Relaxed structures from a DFT study of interstitial F near the interface of SiO2 on Si(001) (model 2)

They can include metastable forms and reference structures, such as a clean host or a free molecule. Learned potentials proposed many of the starting structures, and made any amorphous part.

A periodic cell (FH6O84Si167, net moment 1 μB), relaxed in r2SCAN:
258
Lattice="12.1738 0 0 0 12.1738 0 0.0833 -0.0539 29.9199" pbc="T T T"
H 12.115 8.18 0.054
Si 9.06 6.952 0.203
Si 7.022 10.749 0.535
Si 4.103 5.248 0.663
O 7.843 7.935 0.658
Si 0.928 0.41 0.815
O 8.596 5.576 0.921
H 3.518 1.234 1.11
Si 10.054 3.01 1.087
O 3.854 6.798 1.054
Si 11.155 7.756 1.088
O 2.036 11.423 1.139
Si 4.903 1.761 1.214
Si 0.018 4.098 1.215
Si 10.902 11.644 1.255
Si 7.306 8.843 1.935
O 2.976 9.099 1.882
Si 6.137 0.054 2.208
Si 8.725 4.591 2.225
Si 1.125 2.336 2.296
Si 4.728 3.759 2.367
Si 3.53 7.649 2.41
Si 9.911 1.15 2.476
Si 12.044 6.067 2.461
Si 10.983 9.655 2.461
Si 2.503 10.563 2.451
Si 6.73 4.274 3.531
Si 5.577 8 3.503
Si 7.919 0.661 3.629
Si 9.021 9.188 3.616
Si 4.342 11.497 3.611
Si 2.948 3.005 3.678
Si 1.785 6.674 3.701
Si 10.261 5.457 3.817
Si 0.626 10.222 3.824
Si 11.636 1.812 3.87
Si 6.118 6.126 4.895
Si 3.666 1.163 4.974
Si 7.299 2.476 4.985
Si 2.38 4.837 5.05
Si 9.625 7.348 5.041
Si 4.926 9.713 5.013
Si 8.479 10.993 5.012
Si 0.036 12.105 5.124
Si 10.958 3.654 5.155
Si 1.209 8.427 5.164
Si 5.479 1.826 6.346
Si 4.28 5.478 6.308
Si 1.879 0.563 6.415
Si 9.1 3.031 6.425
Si 7.844 6.704 6.405
Si 11.487 7.885 6.429
Si 3.09 9.09 6.399
Si 6.692 10.358 6.402
Si 10.322 11.539 6.397
Si 0.603 4.269 6.482
Si 6.084 0.009 7.738
Si 4.877 3.655 7.711
Si 3.667 7.27 7.746
Si 9.727 1.189 7.762
Si 1.232 2.398 7.77
Si 8.489 4.872 7.764
Si 12.129 6.088 7.814
Si 7.265 8.531 7.77
Si 10.918 9.727 7.774
Si 2.464 10.916 7.766
Si 7.911 0.576 9.114
Si 11.566 1.78 9.125
Si 3.06 3.03 9.103
Si 6.68 4.246 9.128
Si 1.818 6.714 9.12
Si 5.453 7.913 9.136
Si 9.094 9.123 9.128
Si 0.599 10.332 9.105
Si 4.274 11.563 9.11
Si 10.307 5.462 9.154
Si 2.446 4.867 10.44
Si 3.647 1.191 10.479
Si 7.284 2.383 10.466
Si 10.928 3.606 10.473
Si 6.092 6.095 10.482
Si 9.71 7.318 10.488
Si 1.196 8.537 10.499
Si 4.845 9.755 10.489
Si 8.51 10.941 10.506
Si 12.174 12.128 10.509
Si 5.469 1.771 11.842
Si 9.097 2.979 11.834
Si 0.615 4.24 11.77
Si 4.266 5.476 11.817
Si 6.668 10.36 11.848
Si 1.844 0.546 11.87
Si 7.902 6.739 11.859
Si 11.519 7.945 11.855
Si 3.012 9.182 11.857
Si 10.347 11.516 11.887
Si 1.247 2.425 13.128
Si 4.909 3.632 13.149
Si 8.468 4.846 13.122
Si 12.148 6.067 13.095
Si 3.667 7.337 13.129
Si 9.715 1.162 13.233
Si 7.315 8.592 13.231
Si 10.95 9.725 13.341
Si 6.017 12.128 13.261
Si 2.415 10.929 13.358
Si 10.345 5.32 14.399
Si 1.797 6.723 14.385
Si 11.627 1.78 14.482
Si 3.099 2.986 14.469
Si 6.696 4.287 14.545
Si 5.478 7.944 14.524
Si 7.836 0.595 14.587
Si 9.04 9.332 14.704
Si 0.584 10.325 14.783
Si 4.264 11.478 14.756
Si 2.456 4.891 15.633
Si 10.996 3.576 15.825
Si 5.952 6.092 15.817
O 9.194 8.136 15.834
Si 7.38 2.489 15.866
Si 12.153 0.116 16.036
Si 3.669 1.253 15.966
Si 1.259 8.364 15.994
Si 4.893 9.563 16.135
Si 9.886 6.707 16.164
Si 8.447 11.108 16.157
Si 0.675 4.371 17.007
Si 3.983 5.963 17.047
F 8.857 5.931 17.127
Si 5.559 1.983 17.202
Si 9.336 2.623 17.197
Si 10.098 0.316 17.254
Si 11.855 7.177 17.298
Si 3.246 8.243 17.305
Si 1.825 0.802 17.366
Si 6.779 9.965 17.542
O 0.362 5.784 17.824
O 5.293 3.33 18.076
H 2.214 11.794 18.179
O 6.037 0.851 18.26
Si 1.498 2.86 18.547
O 11.474 7.989 18.643
O 9.148 3.346 18.677
Si 4.227 4.361 18.723
O 2.996 8.55 18.906
Si 6.021 11.603 19.018
O 2.901 3.499 19.114
O 10.048 10.137 19.068
Si 7.342 8.395 19.35
O 8.902 7.864 19.416
Si 10.518 11.652 19.387
O 6.303 7.133 19.498
Si 10.325 8.632 19.554
O 4.524 11.384 19.615
O 0.456 2.824 19.791
O 12.081 11.73 19.862
O 4.876 4.953 20.078
Si 8.911 3.179 20.272
O 7.049 11.677 20.273
O 7.909 1.943 20.531
Si 2.954 8.345 20.515
Si 5.404 6.375 20.636
H 7.13 9.208 20.568
O 9.638 -0.017 20.655
O 2.337 0.046 20.82
Si 8.124 0.424 21.04
O 10.315 2.849 20.998
O 8.253 4.477 20.99
O 4.101 7.286 20.982
O 1.463 7.924 20.978
O 10.99 8.708 21.019
Si 3.665 11.289 20.977
Si 11.901 2.72 21.222
O 3.261 9.753 21.23
Si 0.763 12.106 21.199
Si 12.21 7.923 21.747
O 0.174 1.294 21.841
O 11.716 6.387 21.801
O 6.322 5.995 21.925
O 4.574 11.747 22.225
O 0.154 3.863 22.26
Si 7.343 4.785 22.308
O 0.663 10.943 22.289
H 7.949 0.298 22.489
O 6.579 3.418 22.753
Si 12.019 5.288 22.932
O 0.126 8.618 23.22
O 8.246 5.224 23.587
Si 12.227 10.201 23.573
O 1.157 5.789 23.712
Si 4.601 0.022 23.771
O 4.955 1.59 23.771
O 10.717 10.752 23.787
O 10.82 5.283 23.999
Si 6.114 2.647 24.102
O 3.143 11.915 24.416
Si 9.431 4.785 24.608
O 5.714 11.409 24.625
O 9.552 3.171 24.724
O 7.333 1.847 24.825
O 8.209 10.642 24.765
O 6.32 8.887 24.946
O 0.963 10.506 24.884
O 3.24 5.21 25.01
O 5.605 6.36 24.953
Si 9.729 11.096 25.022
O 5.507 3.752 25.101
O 9.669 0.537 25.234
Si 1.656 5.401 25.183
Si 6.729 10.397 25.344
Si 8.836 1.913 25.439
Si 4.747 5.103 25.502
Si 2.391 10.983 25.494
O 0.976 3.975 25.599
Si 6.051 7.608 25.877
O 3.316 9.71 25.877
O 9.213 5.457 26.07
O 1.286 6.617 26.194
O 10.308 10.176 26.219
O 2.917 2.458 26.556
O 7.388 7.251 26.711
O 0.455 1.554 26.81
Si 1.379 2.91 26.761
O 4.865 7.915 26.932
O 2.16 11.758 26.891
O 8.765 2.234 27.02
O 6.674 10.542 26.976
O 4.728 5.171 27.119
H 3.625 2.66 27.176
Si 8.283 6.027 27.266
Si 3.734 9.001 27.282
O 12.021 8.502 27.49
Si 1.096 7.431 27.583
Si 11.13 9.873 27.565
Si 0.905 0.232 27.669
O 7.305 4.82 27.755
O 12.008 11.21 27.846
O 2.429 8.298 27.925
O 5.432 2.924 28.077
O 1.137 3.695 28.138
Si 5.772 4.516 28.151
O 5.504 0.3 28.258
O 4.416 10.062 28.314
Si 5.832 10.872 28.351
O 9.278 0.152 28.49
Si 8.872 1.721 28.532
O 9.153 6.594 28.515
O 0.922 6.281 28.73
O 10.004 9.786 28.755
Si 5.86 1.679 29.038
O 1.267 0.748 29.166
O 7.454 1.823 29.297
Si 1.309 4.787 29.293
O 9.876 2.647 29.396
O 5.492 5.128 29.612
Si 9.389 11.092 29.577
O 2.881 4.716 29.745

A periodic cell (FH6O84Si167, charge +1), relaxed in r2SCAN:
258
Lattice="12.1738 0 0 0 12.1738 0 0.0833 -0.0539 29.9199" pbc="T T T"
H 12.124 8.183 0.055
Si 9.063 6.955 0.2
Si 7.024 10.753 0.533
Si 4.105 5.252 0.66
O 7.847 7.94 0.657
Si 0.93 0.413 0.812
O 8.598 5.582 0.924
H 3.52 1.236 1.119
Si 10.057 3.013 1.084
O 3.861 6.803 1.054
Si 11.159 7.759 1.083
O 2.039 11.427 1.139
Si 4.906 1.764 1.212
Si 0.021 4.101 1.21
Si 10.905 11.648 1.252
Si 7.31 8.848 1.931
O 2.98 9.102 1.884
Si 6.142 0.058 2.205
Si 8.727 4.594 2.223
Si 1.127 2.339 2.292
Si 4.731 3.762 2.364
Si 3.535 7.652 2.408
Si 2.507 10.567 2.448
Si 9.915 1.154 2.475
Si 12.047 6.07 2.456
Si 10.987 9.658 2.457
Si 6.732 4.275 3.528
Si 5.582 8.002 3.5
Si 7.924 0.663 3.628
Si 9.026 9.19 3.613
Si 4.348 11.5 3.608
Si 2.951 3.007 3.673
Si 1.788 6.676 3.697
Si 10.266 5.459 3.814
Si 0.629 10.223 3.82
Si 11.64 1.815 3.868
Si 6.122 6.128 4.891
Si 3.669 1.165 4.97
Si 7.303 2.478 4.982
Si 2.384 4.839 5.044
Si 9.63 7.351 5.036
Si 4.931 9.716 5.008
Si 8.484 10.995 5.01
Si 0.04 12.107 5.12
Si 10.963 3.656 5.152
Si 1.214 8.43 5.16
Si 5.483 1.827 6.341
Si 4.284 5.479 6.302
Si 1.883 0.564 6.41
Si 9.104 3.032 6.421
Si 7.849 6.705 6.399
Si 11.492 7.887 6.424
Si 3.095 9.093 6.395
Si 6.697 10.359 6.398
Si 10.328 11.54 6.395
Si 0.608 4.271 6.478
Si 6.089 0.01 7.733
Si 4.88 3.656 7.705
Si 3.671 7.271 7.739
Si 9.732 1.19 7.757
Si 1.236 2.399 7.764
Si 8.494 4.873 7.758
Si 12.133 6.089 7.808
Si 7.27 8.532 7.764
Si 10.926 9.726 7.772
Si 2.47 10.918 7.763
Si 7.917 0.576 9.107
Si 11.572 1.781 9.119
Si 3.065 3.028 9.096
Si 6.684 4.245 9.12
Si 10.312 5.462 9.148
Si 1.823 6.715 9.113
Si 5.456 7.915 9.129
Si 9.099 9.123 9.122
Si 0.607 10.332 9.104
Si 4.28 11.565 9.107
Si 2.445 4.864 10.43
Si 3.65 1.193 10.477
Si 7.293 2.384 10.457
Si 10.935 3.608 10.467
Si 6.097 6.096 10.472
Si 9.719 7.318 10.481
Si 1.203 8.532 10.499
Si 4.852 9.755 10.484
Si 8.517 10.943 10.499
Si 12.181 12.13 10.504
Si 5.484 1.764 11.834
Si 9.105 2.974 11.827
Si 0.62 4.238 11.768
Si 4.269 5.473 11.804
Si 7.906 6.74 11.849
Si 6.671 10.367 11.84
Si 1.849 0.543 11.868
Si 11.523 7.947 11.854
Si 3.021 9.19 11.858
Si 10.352 11.52 11.877
Si 1.244 2.419 13.125
Si 4.89 3.625 13.134
Si 8.484 4.851 13.107
Si 12.146 6.064 13.09
Si 3.648 7.319 13.12
Si 9.721 1.16 13.228
Si 7.332 8.597 13.215
Si 10.951 9.732 13.331
Si 6.021 12.127 13.263
Si 2.412 10.927 13.364
Si 10.351 5.317 14.403
Si 1.787 6.73 14.394
Si 11.63 1.769 14.483
Si 3.099 2.97 14.472
Si 6.728 4.233 14.53
Si 5.481 7.994 14.514
Si 7.846 0.588 14.582
Si 9.046 9.349 14.7
Si 0.574 10.323 14.785
Si 4.263 11.479 14.755
Si 2.449 4.883 15.614
Si 5.7 6.001 15.625
Si 11.006 3.57 15.818
O 9.205 8.148 15.819
Si 7.393 2.461 15.888
Si 12.147 0.109 16.044
Si 3.666 1.244 15.977
Si 1.212 8.355 16.006
Si 9.838 6.696 16.16
Si 4.878 9.575 16.16
Si 8.445 11.113 16.165
Si 0.681 4.356 17.023
F 8.691 5.952 17.017
Si 3.941 5.989 17.1
Si 5.557 1.973 17.208
Si 9.355 2.623 17.212
Si 10.099 0.31 17.272
Si 11.808 7.149 17.32
Si 3.204 8.274 17.319
Si 1.821 0.784 17.375
Si 6.776 9.975 17.556
O 0.354 5.769 17.827
O 5.305 3.353 18.039
H 2.22 11.776 18.182
O 6.013 0.863 18.29
Si 1.499 2.835 18.561
O 9.157 3.368 18.675
Si 4.23 4.336 18.734
O 11.455 7.967 18.662
O 2.979 8.561 18.919
Si 6.012 11.607 19.04
O 2.915 3.466 19.11
O 10.044 10.128 19.071
O 8.885 7.861 19.42
Si 7.327 8.393 19.363
Si 10.515 11.64 19.406
O 6.285 7.13 19.485
Si 10.311 8.626 19.573
O 4.516 11.366 19.623
O 0.461 2.823 19.801
O 12.079 11.723 19.868
O 4.873 4.952 20.071
Si 8.914 3.183 20.272
O 7.047 11.676 20.285
O 7.913 1.94 20.502
Si 2.941 8.346 20.533
Si 5.398 6.375 20.64
H 7.108 9.203 20.581
O 9.633 -0.028 20.668
O 2.333 0.039 20.82
Si 8.122 0.431 21.048
O 10.316 2.838 20.991
O 8.253 4.477 20.989
O 4.088 7.277 20.974
O 1.448 7.927 20.983
O 10.975 8.705 21.034
Si 3.661 11.284 20.993
Si 11.9 2.714 21.234
O 3.261 9.747 21.248
Si 0.761 12.097 21.21
O 0.172 1.287 21.845
O 11.711 6.383 21.802
Si 12.198 7.92 21.764
O 6.322 5.993 21.917
O 4.575 11.751 22.228
O 0.149 3.861 22.265
Si 7.344 4.784 22.313
O 0.664 10.932 22.295
H 7.943 0.329 22.496
O 6.579 3.416 22.748
Si 12.017 5.287 22.94
O 0.118 8.615 23.232
O 8.247 5.228 23.585
Si 12.223 10.199 23.585
O 1.157 5.792 23.709
Si 4.6 0.026 23.779
O 4.952 1.594 23.769
O 10.716 10.756 23.788
O 10.818 5.285 24.002
Si 6.113 2.649 24.103
O 3.139 11.914 24.413
Si 9.429 4.787 24.613
O 5.713 11.413 24.628
O 9.547 3.172 24.72
O 7.332 1.848 24.823
O 8.207 10.646 24.764
O 6.318 8.89 24.945
O 0.962 10.506 24.891
O 3.241 5.212 25.005
O 5.604 6.365 24.951
Si 9.727 11.099 25.025
O 5.51 3.759 25.097
O 9.668 0.54 25.233
Si 1.657 5.405 25.183
Si 6.729 10.399 25.346
Si 8.834 1.915 25.439
Si 4.746 5.107 25.501
Si 2.392 10.985 25.499
O 0.973 3.981 25.596
Si 6.05 7.612 25.878
O 3.317 9.713 25.88
O 9.211 5.459 26.071
O 1.289 6.622 26.19
O 10.307 10.179 26.22
O 2.918 2.465 26.538
O 7.389 7.254 26.71
O 0.455 1.558 26.809
Si 1.381 2.913 26.755
O 4.865 7.917 26.933
O 2.162 11.764 26.893
O 8.763 2.238 27.019
O 6.675 10.544 26.978
O 4.727 5.173 27.118
H 3.624 2.645 27.168
Si 8.281 6.03 27.266
Si 3.734 9.002 27.285
O 12.021 8.504 27.49
Si 1.096 7.434 27.581
Si 11.131 9.876 27.565
Si 0.903 0.236 27.667
O 7.305 4.823 27.755
O 12.008 11.212 27.846
O 2.429 8.3 27.927
O 5.433 2.925 28.074
O 1.147 3.695 28.135
Si 5.771 4.518 28.148
O 5.504 0.301 28.259
O 4.416 10.062 28.317
Si 5.831 10.874 28.351
O 9.279 0.154 28.489
Si 8.872 1.723 28.531
O 9.154 6.596 28.515
O 0.92 6.282 28.727
O 10.007 9.788 28.757
Si 5.862 1.682 29.035
O 1.266 0.752 29.165
O 7.455 1.824 29.299
Si 1.311 4.79 29.288
O 9.877 2.648 29.395
O 5.494 5.128 29.611
Si 9.39 11.095 29.574
O 2.88 4.721 29.75

A periodic cell (FH6O84Si167, charge -1), relaxed in r2SCAN:
258
Lattice="12.1738 0 0 0 12.1738 0 0.0833 -0.0539 29.9199" pbc="T T T"
H 12.104 8.175 0.053
Si 9.055 6.946 0.204
Si 7.018 10.745 0.537
Si 4.096 5.241 0.665
O 7.837 7.928 0.656
Si 0.923 0.407 0.817
O 8.591 5.568 0.918
H 3.513 1.232 1.104
Si 10.049 3.007 1.09
O 3.84 6.791 1.053
Si 11.149 7.751 1.092
O 2.031 11.417 1.138
Si 4.899 1.757 1.215
Si 0.013 4.094 1.22
Si 10.898 11.641 1.256
Si 7.301 8.837 1.936
O 2.97 9.094 1.879
Si 6.13 0.049 2.21
Si 8.719 4.588 2.228
Si 1.12 2.331 2.3
Si 4.723 3.754 2.369
Si 3.523 7.644 2.412
Si 9.905 1.147 2.477
Si 12.039 6.064 2.464
Si 10.977 9.652 2.464
Si 2.498 10.559 2.452
Si 6.725 4.27 3.534
Si 5.571 7.996 3.502
Si 7.913 0.658 3.632
Si 9.014 9.184 3.618
Si 4.335 11.492 3.615
Si 2.944 3.001 3.683
Si 1.78 6.671 3.705
Si 10.255 5.454 3.82
Si 0.621 10.217 3.826
Si 11.63 1.808 3.874
Si 6.113 6.124 4.898
Si 3.662 1.159 4.98
Si 7.294 2.473 4.99
Si 9.62 7.345 5.044
Si 4.921 9.709 5.015
Si 8.472 10.99 5.015
Si 2.376 4.834 5.054
Si 0.032 12.101 5.128
Si 10.953 3.65 5.159
Si 1.203 8.424 5.168
Si 4.275 5.475 6.313
Si 1.874 0.559 6.42
Si 5.475 1.823 6.352
Si 9.094 3.028 6.431
Si 7.839 6.701 6.409
Si 11.481 7.882 6.433
Si 3.085 9.086 6.403
Si 6.687 10.355 6.405
Si 10.316 11.537 6.401
Si 0.598 4.265 6.487
Si 6.08 0.005 7.744
Si 4.872 3.653 7.718
Si 9.72 1.185 7.768
Si 1.227 2.394 7.776
Si 8.483 4.869 7.769
Si 12.124 6.085 7.818
Si 3.664 7.269 7.752
Si 7.26 8.529 7.775
Si 10.912 9.725 7.777
Si 2.462 10.912 7.773
Si 7.906 0.571 9.123
Si 11.559 1.778 9.132
Si 3.054 3.028 9.108
Si 6.675 4.244 9.135
Si 1.812 6.712 9.124
Si 5.45 7.91 9.143
Si 9.089 9.121 9.134
Si 0.592 10.328 9.107
Si 4.272 11.558 9.117
Si 10.302 5.461 9.159
Si 2.441 4.867 10.445
Si 3.647 1.19 10.482
Si 7.278 2.38 10.473
Si 10.918 3.605 10.481
Si 6.088 6.093 10.491
Si 9.704 7.316 10.495
Si 1.194 8.539 10.504
Si 4.846 9.751 10.5
Si 8.503 10.936 10.519
Si 12.169 12.124 10.513
Si 9.085 2.986 11.845
Si 0.606 4.243 11.774
Si 4.258 5.473 11.822
Si 1.84 0.546 11.868
Si 5.462 1.776 11.851
Si 7.901 6.735 11.871
Si 11.514 7.944 11.859
Si 3.011 9.175 11.862
Si 6.67 10.342 11.87
Si 10.343 11.514 11.896
Si 1.244 2.425 13.125
Si 8.43 4.838 13.142
Si 12.133 6.068 13.104
Si 3.679 7.339 13.138
Si 9.707 1.165 13.237
Si 4.924 3.641 13.16
Si 7.292 8.566 13.264
Si 6.014 12.126 13.259
Si 10.946 9.723 13.35
Si 2.419 10.931 13.354
Si 10.317 5.327 14.4
Si 1.798 6.716 14.375
Si 11.621 1.793 14.481
Si 3.098 2.99 14.455
Si 7.823 0.611 14.592
Si 6.642 4.39 14.59
Si 5.487 7.835 14.565
Si 9.036 9.318 14.718
Si 0.593 10.327 14.781
Si 4.269 11.468 14.759
Si 2.481 4.897 15.63
Si 7.363 2.535 15.832
Si 10.992 3.593 15.826
O 9.244 8.16 15.879
Si 12.157 0.125 16.029
Si 3.677 1.258 15.953
Si 6.235 6.198 16.038
Si 1.317 8.377 15.982
Si 4.916 9.537 16.104
Si 9.947 6.726 16.176
Si 8.442 11.114 16.15
Si 0.688 4.388 16.985
Si 4.082 5.949 16.964
Si 10.093 0.33 17.234
Si 5.57 1.995 17.192
Si 9.316 2.634 17.176
F 9.091 5.932 17.277
Si 11.92 7.202 17.273
Si 3.301 8.208 17.285
Si 1.832 0.817 17.355
Si 6.783 9.952 17.527
O 0.398 5.799 17.817
O 5.29 3.304 18.113
O 6.066 0.842 18.222
H 2.209 11.811 18.176
Si 1.503 2.882 18.528
O 11.494 7.996 18.623
O 9.126 3.329 18.673
Si 4.23 4.389 18.689
O 3.019 8.518 18.889
O 10.069 10.144 19.044
Si 6.027 11.601 18.99
O 2.894 3.535 19.099
Si 7.356 8.407 19.339
O 8.916 7.878 19.42
Si 10.523 11.663 19.363
O 6.317 7.152 19.528
Si 10.342 8.639 19.527
O 4.527 11.412 19.6
O 0.463 2.836 19.781
O 12.084 11.744 19.854
O 4.87 4.974 20.063
Si 8.904 3.176 20.265
O 7.045 11.682 20.257
Si 2.966 8.342 20.495
O 9.641 -0.018 20.638
O 7.908 1.943 20.558
Si 5.404 6.382 20.634
H 7.154 9.23 20.554
O 2.34 0.063 20.819
Si 8.126 0.414 21.028
O 10.316 2.86 20.988
O 8.25 4.475 20.991
O 4.109 7.3 21.004
O 1.475 7.919 20.97
O 11.009 8.722 20.997
Si 3.665 11.297 20.955
Si 11.903 2.732 21.203
O 3.251 9.764 21.197
Si 0.763 12.123 21.187
Si 12.219 7.932 21.727
O 0.175 1.309 21.833
O 11.714 6.4 21.8
O 6.31 5.985 21.934
O 4.569 11.736 22.218
O 0.15 3.873 22.253
Si 7.335 4.781 22.302
O 0.663 10.967 22.289
H 7.957 0.265 22.477
O 6.575 3.412 22.753
Si 12.013 5.295 22.924
O 0.134 8.628 23.203
O 8.236 5.215 23.589
Si 12.228 10.208 23.559
O 1.147 5.791 23.715
Si 4.599 0.013 23.76
O 4.954 1.581 23.77
O 10.715 10.75 23.785
O 10.813 5.284 23.993
Si 6.11 2.642 24.098
O 3.144 11.913 24.416
Si 9.426 4.782 24.602
O 5.711 11.4 24.619
O 9.552 3.168 24.726
O 7.329 1.847 24.829
O 8.207 10.634 24.767
O 6.317 8.88 24.946
O 0.958 10.508 24.88
O 3.232 5.207 25.014
O 5.598 6.354 24.955
Si 9.728 11.092 25.018
O 5.495 3.743 25.099
O 9.664 0.533 25.234
Si 1.647 5.397 25.182
Si 6.726 10.392 25.34
Si 8.833 1.911 25.438
Si 4.74 5.096 25.5
Si 2.386 10.981 25.489
O 0.969 3.97 25.599
Si 6.046 7.602 25.877
O 3.309 9.707 25.876
O 9.209 5.452 26.068
O 1.28 6.61 26.199
O 10.306 10.174 26.217
O 2.909 2.459 26.567
O 7.382 7.244 26.712
O 0.449 1.551 26.813
Si 1.37 2.91 26.764
O 4.859 7.912 26.931
O 2.156 11.756 26.888
O 8.765 2.231 27.019
O 6.668 10.539 26.973
O 4.723 5.166 27.118
H 3.618 2.66 27.188
Si 8.279 6.021 27.265
Si 3.729 9 27.28
O 12.017 8.498 27.492
Si 1.091 7.427 27.587
Si 11.125 9.871 27.565
Si 0.902 0.228 27.67
O 7.3 4.814 27.755
O 12.005 11.205 27.846
O 2.425 8.296 27.925
O 5.427 2.92 28.078
O 1.119 3.698 28.138
Si 5.766 4.513 28.151
O 5.503 0.297 28.257
O 4.412 10.06 28.311
Si 5.831 10.869 28.351
O 9.274 0.149 28.49
Si 8.87 1.719 28.532
O 9.148 6.588 28.515
O 0.921 6.28 28.736
O 9.999 9.784 28.753
Si 5.857 1.676 29.041
O 1.264 0.743 29.166
O 7.451 1.822 29.295
Si 1.302 4.784 29.299
O 9.873 2.645 29.396
O 5.485 5.127 29.611
Si 9.385 11.09 29.579
O 2.877 4.706 29.739
